Simulation summary

Q: What does DFT-r2SCAN give for YNi4Cd (F-43m) ((001) in-plane biaxial strain of +1%)?
A: The electronic density of states near the Fermi level (within about 0.2 eV) is 0.674 states/eV per atom, the strain energy is 1.833 meV per atom and the half-trace of the in-plane stress tensor (compression negative) is 2.197 GPa.

Task: estimate the DFT-r2SCAN result for Y2AuZn (Fm-3m).
Answer: electronic density of states near the Fermi level (within about 0.2 eV) 0.609 states/eV per atom and average band velocity magnitude at E_F 4.895 10⁵ m/s

Task: estimate the HSEsol+SOC result for Nb2VNi (Ama2) (under uniaxial strain of +1.6% in the [010] direction, other dimensions fixed).
Answer: electronic density of states near the Fermi level (within about 0.2 eV) 0.705 states/eV per atom

Q: What does DFT-HSE06 give for Pu2Rh2In (P4/mbm) (+1.5% shear strain between [110] and [001])?
A: The electronic density of states near the Fermi level (within about 0.2 eV) is 0.396 states/eV per atom, the electron spin polarization in an energy window around E_F is 10.79 % and the max. atomic spin moment m_s is 4.679 μB.

Task: estimate the DFT-r2SCAN result for Ni2CuIn5 (Imm2).
Answer: electronic density of states near the Fermi level (within about 0.2 eV) 0.444 states/eV per atom

Task: estimate the HISS result for AuZnGa2 (Cmcm).
Answer: electronic density of states near the Fermi level (within about 0.2 eV) 0.228 states/eV per atom

Q: What does MS1 give for Mo3CAs (Cmcm) (+1% biaxial strain in the (001) plane)?
A: The electronic density of states near the Fermi level (within about 0.2 eV) is 0.745 states/eV per atom.

Q: What does WC give for In3AlNSb3 (P3m1) (on the lattice of In3AlNAs3)?
A: The electronic density of states near the Fermi level (within about 0.2 eV) is 0.172 states/eV per atom.

Task: estimate the DFT-PBEsol result for LaAuZnSb2 (P3m1) (keeping the LaAuZnAs2 lattice).
Answer: electronic density of states near the Fermi level (within about 0.2 eV) 0.109 states/eV per atom

Q: What does DFT-r2SCAN give for YB2C (Pmma) (keeping the UB2C lattice)?
A: The electronic density of states near the Fermi level (within about 0.2 eV) is 0.230 states/eV per atom.

Q: What does DFT-r2SCAN give for Ag7Cu3 (C2/m) (under 4 GPa pressure)?
A: The electronic density of states near the Fermi level (within about 0.2 eV) is 0.252 states/eV per atom.

Task: estimate the PBEsol+SOC result for Ta4Fe3 (P6/mmm).
Answer: electronic density of states near the Fermi level (within about 0.2 eV) 0.909 states/eV per atom, max. atomic spin moment m_s 1.508 μB and maximum on-site orbital magnetic moment (absolute value) 0.066 μB

Task: estimate the DFT-r2SCAN result for Be2Hf (P6/mmm) (+2.25% [11-20] uniaxial strain).
Answer: electronic density of states near the Fermi level (within about 0.2 eV) 0.491 states/eV per atom, average band velocity magnitude at E_F 5.480 10⁵ m/s, strain energy 4.739 meV per atom and applied uniaxial stress (σ > 0 for tension) 5.254 GPa

Task: estimate the DFT-PBEsol result for Co2Pb3 (P-3m1).
Answer: electronic density of states near the Fermi level (within about 0.2 eV) 0.858 states/eV per atom, electron spin polarization in an energy window around E_F 7.76 % and max. atomic spin moment m_s 0.159 μB

Q: What does DFT-r2SCAN give for hcp Li (P63/mmc)?
A: The electronic density of states near the Fermi level (within about 0.2 eV) is 0.460 states/eV per atom and the average band velocity magnitude at E_F is 8.290 10⁵ m/s.

Q: What does DFT-r2SCAN give for V2MoSn (Ama2) (+0.75% biaxial strain in the (010) plane) (remark: doubtful: the average over energy may be far from the value at the Fermi level itself, and can even change the other way)?
A: The electronic density of states near the Fermi level (within about 0.2 eV) is 0.519 states/eV per atom.

Q: What does r2SCAN+SOC give for Er2NO (R-3m) (remark: not the ground state)?
A: The electronic density of states near the Fermi level (within about 0.2 eV) is 0.766 states/eV per atom, the max. atomic spin moment m_s is 2.715 μB and the maximum on-site orbital magnetic moment (absolute value) is 0.964 μB.

Q: What does vdW-DF-C09 give for Ta5Mn4Ni (P4/mmm) ((001) in-plane biaxial strain of +1%)?
A: The electronic density of states near the Fermi level (within about 0.2 eV) is 0.623 states/eV per atom.

Q: What does DFT (LDA) give for TiMoCo6 (P-6m2)?
A: The electronic density of states near the Fermi level (within about 0.2 eV) is 0.961 states/eV per atom.

Task: estimate the DFT-PBEsol result for AuCu3 (P4/nmm).
Answer: electronic density of states near the Fermi level (within about 0.2 eV) 0.308 states/eV per atom

Q: What does MVS give for Ca2VO4 (I4/mmm) (on the lattice of Sr2VO4)?
A: The electronic density of states near the Fermi level (within about 0.2 eV) is 0.271 states/eV per atom, the electron spin polarization in an energy window around E_F is 96.67 % and the max. atomic spin moment m_s is 0.997 μB.

Task: estimate the rev-vdW-DF2 result for YHfNi2 (P4/mmm) (on the lattice of YHfIr2).
Answer: electronic density of states near the Fermi level (within about 0.2 eV) 0.781 states/eV per atom and average band velocity magnitude at E_F 3.753 10⁵ m/s

Q: What does r2SCAN+D3(BJ) give for MgSiN2 (P-6m2)?
A: The electronic density of states near the Fermi level (within about 0.2 eV) is 0.541 states/eV per atom and the average band velocity magnitude at E_F is 1.929 10⁵ m/s.

Task: estimate the WC result for CaGa2 (R-3m).
Answer: electronic density of states near the Fermi level (within about 0.2 eV) 0.478 states/eV per atom and average band velocity magnitude at E_F 7.012 10⁵ m/s